DFT results

Compound & Symmetry & System & Theory & Remark & Result \\
\hline
an isolated pair of neutral Mg and Zr atoms & - & lowest electronic state found, classical scattering by the repulsive part of the potential, Zr striking Mg at rest, by laboratory energy & scalar-relativistic r2SCAN & not checked against measurements & nuclear stopping cross-section S$_{n}$(E) at E = 475 eV 588 eV Å²; nuclear stopping cross-section S$_{n}$(E) at E = 1426 eV 968 eV Å²; nuclear stopping cross-section S$_{n}$(E) at E = 4753 eV 1570 eV Å²; nuclear stopping cross-section S$_{n}$(E) at E = 14260 eV 2190 eV Å² \\
4H-SiC & P6$_{3}$mc & arsenic–boron defect pair (As$_{\mathrm{Si}}$–B$_{\mathrm{Si}}$), most stable configuration of each charge state & HSE06 & not checked against measurements & relaxation volume in charge state 0 -4.7 Å3; slope of the defect formation energy versus biaxial strain in the (001) plane (tensile positive) for charge state 0 126 meV/%; minimum ∂E$_{form}$/∂ε over orientations, uniaxial tension along [100] with lateral relaxation, charge state 0 49 meV/%; maximum ∂E$_{form}$/∂ε over orientations, uniaxial tension along [100] with lateral relaxation, charge state 0 51 meV/% \\
the reaction Al(C2H5)* → Al* + C2H5* on Al/Sc-terminated Al3Sc(111) & - & - & rev-vdW-DF2 & this method missed its lab check & transition-state energy relative to the adsorbed reactant 1.14 eV \\
W(110) with a (2×1) overlayer of 0.5 ML O in threefold hollow sites & - & reaction Hf(NEtMe)4 → C12H31HfN4* + H* (by C-H scission, on the surface's metal atoms; Hf(NEtMe)4 = tetrakis(ethylmethylamido)hafnium), slab cell with a surface area of 1.13 nm² & rev-vdW-DF2//r2SCAN+rVV10 & r2SCAN+rVV10 missed its lab check on barriers; crowded by its periodic images & activation barrier from the adsorbed state 0.40 eV; E$_{TS}$ relative to the separated reactants -1.77 eV \\
a free-standing (011) film of 8 cation layers cut from polar orthorhombic (Pca21) Hf0.5Zr0.5O2 & - & polar axis c, Hf and Zr in alternate planes, with 1 HCl taken up on each face per 37 Å² cell & one-shot HSE06 on r2SCAN+rVV10 orbitals and geometries & not checked against measurements; includes the effect of the field from its faces' net charge; it may have no barrier to the lower form; only metastable & slab energy in excess of the bulk crystal and free HCl at 0 K, divided by the total area of both surfaces 0.765 J m-2; energy above the monoclinic bulk (space group P21/c), with HCl referenced to the free molecule at 0 K 289.8 meV per cation \\
H$_{3}$O⁺-assisted hydrolytic cleavage of the Si–O linkage of SiF$_{3}$-OGe(OH)$_{3}$ (a molecular model of SiGe oxide) in water & - & 1 M etchant, 3 more waters treated explicitly, associative channel & PBE0-D3(BJ)/SMD//B3LYP-D4 & this method missed its lab check; probably too high, as the hydronium must stay beside the bond & effective activation Gibbs energy at 25 °C (maximum rise above the lowest preceding minimum, reactants included) 60.6 kJ mol⁻¹; decadic logarithm of the Eyring–Polanyi rate per bond in s⁻¹ at 25 °C with etchant at 1 mol dm⁻³ 2.2 \\
gas-phase reaction HfCp2Cl2 + cyclo[NHSiH2NHSiH2] → Hf(cyclo[NSiH2NHSiH2])Cp2Cl + HCl & - & second reactant: a molecular model of a silazane ring of two Si; surface modeled: silicon nitride & PW6B95-D3(BJ)//ωB97X-D3(BJ) & not checked against measurements; a structure keeps a stray imaginary mode & enthalpy change from reactants to products at 298 K 63.9 kJ mol⁻¹ \\
gas-phase dissociation nHexNH2 → CH3CH2CH2CH2CH2 + CH2NH2 & - & parent molecule: hexylamine & CCSD(T)//ωB97X-D3(BJ) & not checked against measurements & D_0 3.49 eV \\